clean Si₀.₅Ge₀.₅(100)-p(2×2) with buckled dimers, Mo atom (bonded to 2 O and 2 Cl, and to Ge of the surface) of intact adsorbed MoO2Cl2, coverage 0.82 per nm² / r²SCAN on r²SCAN+rVV10 geometries (remark: one random arrangement of the alloy; at best metastable, as a reacted form is lower) / initial-state Bader charge of Mo (no core hole): 2.09 e
TaB2 (space group P6/mmm), Mo migration by the vacancy mechanism, on Ta's site, paired with a vacancy of Ta / r2SCAN / QB(Mo, TS) from Bader charge analysis: 0.72 e / magnetic moment of Mo at the transition state: 0 Bohr magnetons / transition-state relaxation volume: 3.2 Å^3 / shortest Mo-B interatomic distance at the saddle point: 2.22 angstrom / shortest Mo-Ta interatomic distance at the saddle point: 2.56 angstrom
Mo atom inserted into amorphous MgAl₂O₄, charge 0, mean over cells / r2SCAN (remark: a learned potential made the glass; charge or spin leaves the guest in some cells; an electronic state is unsure) / Bader charge of Mo at the migration saddle point: 0.43 e / net spin moment at the transition state of migration: 3 Bohr magnetons / d_min(Mo–X), X = any atom, migration saddle point: 1.98 angstrom / deformation energy of the glass at the diffusion transition state: 5.09 eV
Ni₂Si (space group Pnma, #62), additional atom of molybdenum, having taken the site of one Ni, which it pushed off / r2SCAN / Mo Bader charge: 0.54 e / Mo site moment, m(Mo): 0 Bohr magnetons / V_rel: 24.9 Å^3 / closest Mo-Si contact: 2.43 angstrom / closest Mo-Ni contact: 2.63 angstrom
clean Nb(110), Mo atom (in Cl4Mo; bonded to 4 Cl, and to 4 Nb of the surface) of the adsorbed product of the step MoCl5 → MoCl4* + Cl*, coverage 0.81 per nm² / r²SCAN on r²SCAN+rVV10 geometries (remark: the product may have lower forms) / initial-state Bader charge of Mo (no core hole): 0.44 e / Bader charge on Mo in the core-hole state, including the charge of the hole: 0.18 e / gain in QTAIM electron population of the adsorbate due to the core hole (exaggerates the charge transfer): 1.15